* Mg2SeS [R-3m], temperature: 900, bands: hse06, carriers: electrons, doping: 19: AMSET without the carriers' screening of phonons (r²SCAN's bands fitted to HSE06's, with spin-orbit coupling) Seebeck coefficient with 10¹⁹ electrons per cm³ at 900 K by AMSET -380 μV/K, peak power factor with electrons at 900 K by AMSET 9.1 μW/(cm K²), peak power factor with electrons at 900 K by AMSET along the best axis 9.1 μW/(cm K²), ratio of the best axis's peak power factor with electrons at 900 K by AMSET to the worst axis's at that doping 1.0, peak figure of merit with electrons at 900 K for an assumed lattice 0.53
* TaPt3 [Pmmn]: isotropic Eliashberg theory in r²SCAN superconducting temperature by isotropic Eliashberg theory in r2SCAN 0.5 K